Relaxed structures from a DFT study of C on Si's site at the Si core of the Frank partial of vacancy type in SiC (P63mc)

They can include metastable forms and reference structures, such as a clean host or a free molecule. Learned potentials proposed many of the starting structures, and made any amorphous part.

The defect in the perfect supercell (C385Si383, charge +2), relaxed in r2SCAN:
768
Lattice="15.992 -20.1532 0 15.992 20.1532 0 0 0 12.3107" pbc="T T T"
C 16.002 -18.304 0.014
Si 17.768 -17.651 0.004
C 17.769 -15.753 0.002
Si 15.994 -15.125 0.001
C 10.662 -13.229 0.001
C 15.993 -13.235 0.001
C 21.323 -13.233 0.002
Si 14.216 -12.601 0
Si 19.546 -12.601 0
C 8.884 -10.702 0.001
C 14.216 -10.706 0.001
C 19.547 -10.706 0.001
Si 10.662 -10.079 0.002
Si 15.993 -10.081 0.002
Si 21.324 -10.08 0.002
C 10.66 -8.19 0.001
C 15.992 -8.192 0.001
C 21.324 -8.191 0
Si 7.103 -7.554 0.003
Si 12.437 -7.559 0.002
Si 17.77 -7.56 0.001
Si 23.102 -7.559 0.001
C 7.096 -5.66 0.003
C 12.435 -5.665 0.001
C 17.769 -5.665 0
C 23.103 -5.664 0
Si 5.316 -5.033 0.002
Si 10.657 -5.04 0
Si 15.991 -5.041 -0.001
Si 21.325 -5.04 -0.001
Si 26.658 -5.039 0
C 10.655 -3.152 0.002
C 15.992 -3.153 0.001
C 21.326 -3.152 0
C 26.661 -3.151 0.001
C 5.291 -3.148 0.016
Si 3.498 -2.512 0.012
Si 8.876 -2.52 0.002
Si 14.214 -2.521 0
Si 19.548 -2.521 -0.001
Si 24.882 -2.52 -0.001
C 8.882 -0.626 0.002
C 14.215 -0.626 0.001
C 19.548 -0.626 0.001
C 24.88 -0.626 0.001
C 30.206 -0.626 0.005
Si 5.326 -0.004 0.002
Si 10.66 -0.002 0.002
Si 15.992 -0.002 0.002
Si 21.325 -0.002 0.002
Si 26.657 -0.001 0.002
C 5.327 1.882 0
C 10.66 1.886 0.001
C 15.992 1.887 0.001
C 21.324 1.886 0
C 26.655 1.886 0
Si 7.105 2.517 0.003
Si 12.438 2.519 0.002
Si 17.77 2.518 0.001
Si 23.101 2.518 0.001
Si 28.432 2.517 0.002
C 7.106 4.41 0.001
C 12.438 4.413 0
C 17.769 4.413 0
C 23.1 4.412 0
C 28.431 4.41 0
Si 5.328 5.031 0.001
Si 10.661 5.038 -0.001
Si 15.992 5.038 -0.001
Si 21.323 5.037 -0.001
Si 26.654 5.036 -0.001
C 10.663 6.926 0.001
C 15.993 6.926 0.001
C 21.323 6.926 0.001
Si 8.885 7.557 0
Si 14.216 7.559 0
Si 19.546 7.558 0
Si 24.877 7.557 0
C 8.887 9.451 0.001
C 14.217 9.453 0.001
C 19.546 9.453 0.001
Si 10.664 10.077 0.002
Si 15.993 10.078 0.002
Si 21.321 10.08 0.004
C 10.664 11.965 0.001
C 15.994 11.965 0.003
C 21.317 11.971 0.004
Si 12.441 12.598 0.002
Si 17.769 12.598 0.003
C 12.443 14.491 0.001
C 17.77 14.489 0
Si 16.014 15.149 0.034
Si 14.255 17.642 0.039
Si 16.003 20.097 0.017
C 16.092 17.069 0.17
Si 15.109 -17.652 1.54
C 15.106 -15.754 1.539
Si 13.329 -15.122 1.538
Si 18.655 -15.124 1.538
C 13.329 -13.233 1.54
C 18.658 -13.235 1.54
Si 11.551 -12.599 1.538
Si 16.881 -12.602 1.538
C 11.55 -10.704 1.54
C 16.881 -10.707 1.54
C 22.213 -10.704 1.54
Si 7.996 -10.076 1.541
Si 13.328 -10.08 1.541
Si 18.659 -10.081 1.541
C 7.993 -8.188 1.539
C 13.326 -8.192 1.539
C 18.658 -8.192 1.539
C 23.99 -8.19 1.539
Si 9.771 -7.558 1.54
Si 15.104 -7.56 1.54
Si 20.436 -7.56 1.54
Si 25.768 -7.557 1.54
C 9.767 -5.663 1.539
C 15.102 -5.665 1.539
C 20.436 -5.665 1.539
C 25.768 -5.664 1.539
Si 7.988 -5.037 1.538
Si 13.324 -5.04 1.538
Si 18.658 -5.041 1.538
Si 23.991 -5.04 1.538
C 13.324 -3.152 1.54
C 18.659 -3.152 1.54
C 23.993 -3.152 1.539
C 29.32 -3.153 1.54
C 2.468 -3.084 1.54
C 7.983 -3.15 1.54
Si 6.201 -2.518 1.539
Si 11.546 -2.52 1.539
Si 16.881 -2.521 1.539
Si 22.215 -2.52 1.538
Si 27.547 -2.519 1.538
C 0.889 -0.83 1.539
C 6.214 -0.626 1.54
C 11.548 -0.626 1.54
C 16.881 -0.626 1.54
C 22.214 -0.626 1.54
C 27.545 -0.626 1.54
Si 2.648 -0.056 1.541
Si 7.993 -0.002 1.541
Si 13.326 -0.002 1.541
Si 18.659 -0.002 1.541
Si 23.991 -0.002 1.54
Si 29.32 0.001 1.541
C 2.649 1.849 1.539
C 7.994 1.886 1.54
C 13.326 1.887 1.539
C 18.658 1.886 1.539
C 23.99 1.886 1.539
C 29.319 1.885 1.539
Si 4.433 2.5 1.54
Si 9.772 2.518 1.54
Si 15.104 2.519 1.54
Si 20.436 2.518 1.54
Si 25.767 2.518 1.54
C 4.437 4.399 1.539
C 9.773 4.412 1.539
C 15.104 4.413 1.539
C 20.435 4.413 1.539
C 25.766 4.412 1.539
Si 7.995 5.036 1.538
Si 13.327 5.038 1.538
Si 18.658 5.038 1.538
Si 23.988 5.037 1.538
C 7.997 6.924 1.54
C 13.328 6.926 1.54
C 18.658 6.926 1.54
C 23.988 6.926 1.54
Si 6.219 7.554 1.539
Si 11.551 7.558 1.539
Si 16.881 7.558 1.539
Si 22.211 7.558 1.539
C 11.552 9.452 1.54
C 16.881 9.452 1.54
C 22.21 9.453 1.54
Si 7.998 10.075 1.541
Si 13.329 10.078 1.541
Si 18.657 10.077 1.541
C 13.329 11.966 1.539
C 18.654 11.965 1.539
Si 15.107 12.598 1.54
Si 20.422 12.61 1.54
C 15.106 14.489 1.539
C 20.406 14.517 1.539
Si 13.33 15.114 1.538
Si 18.615 15.149 1.538
C 16.881 17.627 1.537
C 16.092 17.069 2.911
Si 16.014 15.149 3.043
Si 14.255 17.641 3.038
C 16.002 -18.305 3.064
Si 17.769 -17.651 3.077
C 17.769 -15.754 3.077
Si 15.994 -15.125 3.075
C 10.662 -13.229 3.078
C 15.993 -13.235 3.078
C 21.323 -13.233 3.077
Si 14.216 -12.601 3.077
Si 19.546 -12.601 3.077
C 8.884 -10.702 3.078
C 14.216 -10.706 3.079
C 19.547 -10.706 3.078
Si 10.662 -10.079 3.079
Si 15.993 -10.081 3.079
Si 21.324 -10.08 3.079
C 10.66 -8.19 3.078
C 15.992 -8.192 3.078
C 21.324 -8.191 3.078
Si 7.103 -7.554 3.078
Si 12.437 -7.559 3.079
Si 17.77 -7.56 3.079
Si 23.102 -7.559 3.079
C 7.096 -5.66 3.076
C 12.435 -5.665 3.078
C 17.769 -5.666 3.078
C 23.103 -5.664 3.078
Si 5.316 -5.033 3.075
Si 10.657 -5.04 3.077
Si 15.991 -5.041 3.077
Si 21.325 -5.04 3.077
Si 26.658 -5.039 3.076
C 10.655 -3.152 3.078
C 15.992 -3.153 3.079
C 21.326 -3.152 3.079
C 26.661 -3.151 3.078
C 5.291 -3.147 3.064
Si 3.497 -2.512 3.066
Si 8.876 -2.52 3.076
Si 14.214 -2.521 3.078
Si 19.548 -2.521 3.078
Si 24.882 -2.52 3.078
C 3.551 -0.627 3.084
C 8.882 -0.626 3.078
C 14.215 -0.626 3.079
C 19.548 -0.626 3.079
C 24.88 -0.626 3.078
C 30.206 -0.627 3.074
Si 5.327 -0.004 3.08
Si 10.659 -0.002 3.079
Si 15.992 -0.002 3.08
Si 21.325 -0.002 3.079
Si 26.657 -0.001 3.079
C 5.327 1.882 3.079
C 10.66 1.886 3.078
C 15.992 1.887 3.078
C 21.324 1.886 3.078
C 26.655 1.886 3.078
Si 7.105 2.517 3.079
Si 12.438 2.519 3.079
Si 17.77 2.518 3.079
Si 23.101 2.518 3.079
Si 28.432 2.516 3.079
C 7.106 4.41 3.078
C 12.438 4.413 3.078
C 17.769 4.413 3.078
C 23.1 4.412 3.078
C 28.431 4.41 3.078
Si 5.328 5.031 3.076
Si 10.661 5.038 3.077
Si 15.992 5.038 3.077
Si 21.323 5.037 3.077
Si 26.654 5.036 3.077
C 10.663 6.926 3.079
C 15.993 6.926 3.079
C 21.323 6.926 3.078
Si 8.885 7.557 3.077
Si 14.216 7.559 3.078
Si 19.546 7.558 3.077
Si 24.877 7.557 3.077
C 8.887 9.451 3.079
C 14.217 9.453 3.079
C 19.546 9.453 3.078
Si 10.664 10.077 3.079
Si 15.993 10.078 3.079
Si 21.321 10.08 3.078
C 10.664 11.965 3.078
C 15.994 11.965 3.076
C 21.317 11.971 3.075
Si 12.442 12.598 3.079
Si 17.769 12.598 3.078
C 12.443 14.491 3.077
C 17.77 14.489 3.078
Si 16.003 20.096 3.065
Si 15.111 -17.654 4.61
C 15.108 -15.755 4.612
Si 13.33 -15.123 4.614
Si 18.657 -15.122 4.615
C 13.329 -13.233 4.617
C 18.658 -13.233 4.616
Si 11.551 -12.599 4.616
Si 16.881 -12.601 4.616
C 11.55 -10.704 4.617
C 16.881 -10.706 4.617
C 22.213 -10.704 4.617
Si 7.996 -10.077 4.617
Si 13.328 -10.08 4.618
Si 18.659 -10.081 4.618
C 7.993 -8.188 4.615
C 13.326 -8.191 4.617
C 18.659 -8.192 4.617
C 23.991 -8.19 4.617
Si 9.771 -7.558 4.617
Si 15.104 -7.56 4.618
Si 20.436 -7.559 4.618
Si 25.769 -7.557 4.618
C 9.767 -5.663 4.616
C 15.102 -5.665 4.617
C 20.436 -5.665 4.617
C 25.77 -5.663 4.617
Si 7.988 -5.039 4.614
Si 13.324 -5.041 4.616
Si 18.658 -5.041 4.616
Si 23.992 -5.04 4.616
C 2.666 -3.154 4.62
C 7.981 -3.151 4.612
C 13.324 -3.152 4.617
C 18.659 -3.152 4.618
C 23.994 -3.152 4.617
C 29.355 -3.147 4.596
Si 6.198 -2.519 4.609
Si 11.546 -2.52 4.616
Si 16.881 -2.521 4.617
Si 22.215 -2.52 4.617
Si 27.562 -2.518 4.606
C 0.894 -0.627 4.619
C 6.215 -0.627 4.617
C 11.548 -0.626 4.617
C 16.881 -0.626 4.618
C 22.214 -0.626 4.617
C 27.548 -0.626 4.615
Si 2.667 0.001 4.62
Si 7.993 -0.002 4.618
Si 13.326 -0.002 4.618
Si 18.659 -0.002 4.619
Si 23.992 -0.002 4.618
Si 29.324 -0.004 4.616
C 2.666 1.885 4.618
C 7.994 1.886 4.617
C 13.326 1.887 4.617
C 18.658 1.887 4.617
C 23.99 1.886 4.617
C 29.322 1.882 4.615
Si 4.442 2.517 4.618
Si 9.772 2.518 4.618
Si 15.104 2.519 4.618
Si 20.436 2.518 4.618
Si 25.767 2.518 4.618
C 4.443 4.41 4.617
C 9.773 4.412 4.617
C 15.104 4.413 4.617
C 20.435 4.413 4.617
C 25.766 4.412 4.617
Si 7.995 5.036 4.616
Si 13.327 5.038 4.616
Si 18.657 5.038 4.616
Si 23.989 5.037 4.616
C 7.997 6.925 4.617
C 13.328 6.927 4.617
C 18.658 6.926 4.617
C 23.988 6.926 4.617
Si 6.219 7.555 4.615
Si 11.551 7.559 4.616
Si 16.881 7.559 4.617
Si 22.211 7.558 4.615
C 11.553 9.454 4.617
C 16.881 9.454 4.618
C 22.21 9.454 4.616
Si 7.998 10.075 4.618
Si 13.331 10.081 4.618
Si 18.658 10.077 4.618
C 13.334 11.972 4.615
C 18.657 11.966 4.617
Si 15.112 12.611 4.609
Si 20.433 12.597 4.618
C 15.12 14.519 4.597
C 20.432 14.49 4.617
Si 13.339 15.121 4.608
Si 18.657 15.114 4.616
Si 16.898 17.641 4.569
Si 15.999 15.122 6.148
C 16.001 17.007 6.13
Si 14.227 17.636 6.147
C 15.995 -18.272 6.155
Si 17.771 -17.637 6.157
C 17.77 -15.744 6.156
Si 15.993 -15.123 6.153
C 10.662 -13.229 6.156
C 15.992 -13.234 6.155
C 21.323 -13.23 6.156
Si 14.216 -12.6 6.155
Si 19.546 -12.599 6.154
C 8.884 -10.702 6.156
C 14.215 -10.705 6.156
C 19.547 -10.705 6.156
Si 10.662 -10.079 6.157
Si 15.993 -10.081 6.157
Si 21.325 -10.079 6.157
C 10.66 -8.19 6.155
C 15.992 -8.192 6.156
C 21.325 -8.191 6.156
Si 7.106 -7.558 6.157
Si 12.437 -7.559 6.156
Si 17.77 -7.56 6.157
Si 23.103 -7.558 6.157
C 7.105 -5.664 6.155
C 12.435 -5.665 6.155
C 17.769 -5.666 6.156
C 23.104 -5.664 6.156
Si 5.328 -5.039 6.155
Si 10.657 -5.04 6.154
Si 15.991 -5.041 6.155
Si 21.326 -5.041 6.155
Si 26.663 -5.038 6.153
C 5.326 -3.152 6.156
C 10.654 -3.152 6.154
C 15.991 -3.153 6.156
C 21.327 -3.152 6.157
C 26.672 -3.15 6.151
Si 3.551 -2.519 6.155
Si 8.875 -2.52 6.152
Si 14.213 -2.521 6.155
Si 19.548 -2.521 6.155
Si 24.888 -2.52 6.153
C 3.553 -0.626 6.157
C 8.881 -0.626 6.156
C 14.214 -0.626 6.156
C 19.548 -0.626 6.156
C 24.882 -0.626 6.156
C 30.212 -0.626 6.154
Si 0.004 -0.005 6.156
Si 5.33 -0.002 6.157
Si 10.659 -0.002 6.157
Si 15.992 -0.002 6.157
Si 21.326 -0.002 6.157
Si 26.659 -0.002 6.156
C 5.331 1.886 6.156
C 10.66 1.886 6.156
C 15.992 1.887 6.156
C 21.324 1.886 6.156
C 26.657 1.885 6.155
Si 7.108 2.518 6.157
Si 12.438 2.519 6.157
Si 17.77 2.519 6.157
Si 23.102 2.518 6.157
Si 28.435 2.516 6.156
C 7.108 4.412 6.156
C 12.438 4.413 6.156
C 17.769 4.413 6.156
C 23.101 4.412 6.156
C 28.433 4.41 6.155
Si 5.331 5.036 6.155
Si 10.661 5.038 6.155
Si 15.992 5.039 6.155
Si 21.323 5.038 6.155
Si 26.655 5.036 6.154
C 10.663 6.927 6.156
C 15.993 6.927 6.156
C 21.323 6.926 6.156
Si 8.885 7.557 6.155
Si 14.216 7.56 6.155
Si 19.546 7.558 6.155
Si 24.877 7.557 6.155
C 8.887 9.452 6.156
C 14.217 9.455 6.156
C 19.546 9.452 6.156
Si 10.665 10.078 6.157
Si 15.992 10.082 6.156
Si 21.323 10.076 6.157
C 10.667 11.966 6.155
C 15.992 11.974 6.153
C 21.322 11.964 6.155
Si 12.445 12.601 6.155
Si 17.771 12.598 6.157
C 12.45 14.496 6.152
C 17.772 14.491 6.155
Si 15.106 -17.639 7.695
C 15.105 -15.745 7.694
Si 13.328 -15.119 7.693
Si 18.658 -15.118 7.694
C 13.328 -13.231 7.695
C 18.658 -13.231 7.695
Si 11.55 -12.598 7.694
Si 16.88 -12.601 7.694
C 11.55 -10.704 7.695
C 16.881 -10.706 7.695
C 22.213 -10.703 7.695
Si 7.996 -10.078 7.696
Si 13.327 -10.08 7.696
Si 18.658 -10.081 7.696
C 7.995 -8.19 7.695
C 13.326 -8.191 7.695
C 18.658 -8.192 7.695
C 23.992 -8.189 7.695
Si 9.772 -7.559 7.696
Si 15.103 -7.56 7.696
Si 20.436 -7.56 7.696
Si 25.771 -7.556 7.696
C 9.77 -5.665 7.695
C 15.102 -5.666 7.694
C 20.436 -5.665 7.694
C 25.774 -5.661 7.694
Si 7.993 -5.04 7.694
Si 13.324 -5.041 7.694
Si 18.658 -5.041 7.693
Si 23.995 -5.039 7.693
C 2.666 -3.152 7.695
C 7.991 -3.152 7.695
C 13.322 -3.152 7.695
C 18.659 -3.153 7.695
C 24 -3.151 7.695
C 29.333 -3.147 7.695
Si 6.215 -2.52 7.694
Si 11.544 -2.521 7.694
Si 16.881 -2.521 7.694
Si 22.218 -2.521 7.694
Si 27.554 -2.519 7.694
C 0.89 -0.627 7.695
C 6.217 -0.626 7.695
C 11.547 -0.626 7.695
C 16.881 -0.626 7.695
C 22.215 -0.626 7.695
C 27.547 -0.626 7.695
Si 2.667 -0.001 7.696
Si 7.995 -0.002 7.696
Si 13.326 -0.002 7.696
Si 18.659 -0.002 7.696
Si 23.993 -0.002 7.696
Si 29.324 -0.003 7.696
C 2.666 1.885 7.695
C 7.996 1.886 7.695
C 13.326 1.887 7.695
C 18.658 1.887 7.695
C 23.991 1.886 7.695
C 29.322 1.884 7.694
Si 4.443 2.518 7.696
Si 9.773 2.519 7.696
Si 15.104 2.519 7.696
Si 20.436 2.519 7.696
Si 25.769 2.517 7.695
C 4.443 4.411 7.695
C 9.773 4.413 7.695
C 15.104 4.413 7.695
C 20.435 4.413 7.694
C 25.767 4.411 7.694
Si 7.996 5.037 7.694
Si 13.327 5.039 7.694
Si 18.657 5.038 7.693
Si 23.989 5.037 7.693
C 7.997 6.925 7.695
C 13.328 6.927 7.695
C 18.657 6.927 7.695
C 23.989 6.925 7.695
Si 6.22 7.556 7.694
Si 11.551 7.559 7.694
Si 16.88 7.561 7.694
Si 22.212 7.557 7.694
C 11.552 9.454 7.695
C 16.88 9.457 7.695
C 22.211 9.451 7.695
Si 7.999 10.076 7.696
Si 13.329 10.08 7.696
Si 18.658 10.078 7.696
C 13.331 11.97 7.695
C 18.657 11.965 7.695
Si 15.108 12.604 7.696
Si 20.434 12.596 7.696
C 15.112 14.499 7.695
C 20.434 14.489 7.695
Si 13.335 15.119 7.694
Si 18.658 15.114 7.694
Si 16.886 17.636 7.694
C 15.995 -18.272 9.234
Si 17.771 -17.637 9.235
C 17.77 -15.744 9.233
Si 15.993 -15.123 9.234
C 10.662 -13.229 9.234
C 15.992 -13.234 9.235
C 21.323 -13.23 9.234
Si 14.216 -12.6 9.233
Si 19.546 -12.599 9.233
C 8.884 -10.702 9.234
C 14.215 -10.705 9.234
C 19.547 -10.705 9.234
Si 10.662 -10.079 9.235
Si 15.993 -10.081 9.235
Si 21.325 -10.079 9.235
C 10.66 -8.19 9.234
C 15.992 -8.192 9.233
C 21.325 -8.191 9.233
Si 7.106 -7.558 9.235
Si 12.437 -7.559 9.235
Si 17.77 -7.56 9.234
Si 23.103 -7.558 9.234
C 7.105 -5.664 9.234
C 12.435 -5.665 9.234
C 17.769 -5.666 9.233
C 23.104 -5.664 9.233
Si 5.328 -5.039 9.233
Si 10.657 -5.04 9.233
Si 15.991 -5.041 9.232
Si 21.326 -5.041 9.232
Si 26.663 -5.038 9.234
C 5.326 -3.152 9.235
C 10.655 -3.152 9.236
C 15.991 -3.153 9.233
C 21.327 -3.152 9.233
C 26.672 -3.15 9.239
Si 3.551 -2.519 9.233
Si 8.875 -2.52 9.236
Si 14.213 -2.521 9.233
Si 19.548 -2.521 9.232
Si 24.888 -2.52 9.235
C 3.553 -0.626 9.234
C 8.881 -0.626 9.235
C 14.214 -0.626 9.234
C 19.548 -0.626 9.234
C 24.882 -0.626 9.234
C 30.211 -0.626 9.235
Si 0.004 -0.005 9.236
Si 5.33 -0.002 9.235
Si 10.659 -0.002 9.235
Si 15.992 -0.002 9.235
Si 21.326 -0.002 9.235
Si 26.659 -0.002 9.235
C 5.331 1.886 9.233
C 10.66 1.886 9.234
C 15.992 1.887 9.233
C 21.324 1.886 9.233
C 26.657 1.885 9.234
Si 7.108 2.518 9.235
Si 12.438 2.519 9.235
Si 17.77 2.519 9.234
Si 23.102 2.518 9.234
Si 28.435 2.516 9.235
C 7.108 4.412 9.233
C 12.438 4.413 9.233
C 17.769 4.413 9.233
C 23.101 4.412 9.233
C 28.433 4.41 9.234
Si 5.331 5.036 9.232
Si 10.661 5.038 9.233
Si 15.992 5.039 9.232
Si 21.323 5.038 9.232
Si 26.655 5.036 9.232
C 10.663 6.927 9.234
C 15.993 6.927 9.233
C 21.323 6.926 9.234
Si 8.885 7.557 9.233
Si 14.216 7.56 9.233
Si 19.546 7.558 9.233
Si 24.877 7.557 9.233
C 8.887 9.452 9.234
C 14.217 9.455 9.234
C 19.546 9.452 9.234
Si 10.665 10.078 9.235
Si 15.992 10.082 9.236
Si 21.323 10.076 9.235
C 10.667 11.967 9.234
C 15.992 11.974 9.237
C 21.322 11.964 9.234
Si 12.445 12.601 9.236
Si 17.771 12.598 9.235
C 12.45 14.496 9.237
C 17.772 14.491 9.234
Si 15.999 15.122 9.239
Si 14.227 17.636 9.24
C 16.001 17.007 9.26
Si 15.11 -17.654 10.781
C 15.108 -15.755 10.777
Si 13.33 -15.123 10.773
Si 18.657 -15.122 10.773
C 13.329 -13.233 10.773
C 18.658 -13.233 10.773
Si 11.551 -12.599 10.772
Si 16.881 -12.601 10.772
C 11.55 -10.704 10.773
C 16.881 -10.706 10.773
C 22.213 -10.704 10.773
Si 7.996 -10.077 10.774
Si 13.328 -10.08 10.774
Si 18.659 -10.081 10.774
C 7.993 -8.188 10.774
C 13.326 -8.191 10.773
C 18.658 -8.192 10.772
C 23.991 -8.19 10.772
Si 9.771 -7.558 10.774
Si 15.104 -7.56 10.773
Si 20.436 -7.559 10.773
Si 25.769 -7.557 10.773
C 9.767 -5.663 10.774
C 15.102 -5.665 10.772
C 20.436 -5.665 10.772
C 25.77 -5.663 10.772
Si 7.988 -5.039 10.774
Si 13.324 -5.041 10.772
Si 18.658 -5.041 10.771
Si 23.992 -5.04 10.771
C 2.666 -3.154 10.77
C 7.981 -3.151 10.778
C 13.324 -3.152 10.773
C 18.659 -3.152 10.772
C 23.994 -3.152 10.772
C 29.356 -3.147 10.794
Si 6.199 -2.519 10.779
Si 11.546 -2.52 10.772
Si 16.881 -2.521 10.771
Si 22.215 -2.52 10.771
Si 27.562 -2.518 10.782
C 0.894 -0.627 10.771
C 6.215 -0.627 10.774
C 11.548 -0.626 10.773
C 16.881 -0.626 10.773
C 22.214 -0.626 10.773
C 27.547 -0.626 10.774
Si 2.667 0.001 10.773
Si 7.993 -0.002 10.775
Si 13.326 -0.002 10.774
Si 18.659 -0.002 10.773
Si 23.992 -0.002 10.773
Si 29.323 -0.004 10.776
C 2.666 1.885 10.771
C 7.994 1.886 10.773
C 13.326 1.887 10.773
C 18.658 1.887 10.772
C 23.99 1.886 10.772
C 29.322 1.882 10.774
Si 4.442 2.517 10.773
Si 9.772 2.518 10.774
Si 15.104 2.519 10.773
Si 20.436 2.518 10.773
Si 25.767 2.518 10.773
C 4.443 4.41 10.772
C 9.773 4.412 10.772
C 15.104 4.413 10.772
C 20.435 4.413 10.772
C 25.766 4.412 10.772
Si 7.995 5.036 10.772
Si 13.327 5.038 10.771
Si 18.657 5.038 10.771
Si 23.989 5.037 10.771
C 7.997 6.925 10.773
C 13.328 6.927 10.772
C 18.658 6.926 10.773
C 23.988 6.926 10.773
Si 6.219 7.555 10.772
Si 11.551 7.559 10.772
Si 16.881 7.559 10.771
Si 22.211 7.558 10.772
C 11.553 9.454 10.773
C 16.881 9.454 10.773
C 22.21 9.454 10.774
Si 7.998 10.075 10.774
Si 13.331 10.081 10.774
Si 18.658 10.077 10.774
C 13.334 11.973 10.774
C 18.657 11.966 10.773
Si 15.112 12.612 10.783
Si 20.433 12.597 10.773
C 15.121 14.519 10.793
C 20.432 14.49 10.772
Si 13.339 15.121 10.779
Si 18.657 15.114 10.772
Si 16.897 17.642 10.818
C 3.55 -0.627 12.307
